HSE06 with spin-orbit coupling predicts that Cu₃NbO₄ in I4̄2m has a share of Rashba's pattern in the conduction edge's spins in HSE06 of 0.00 %.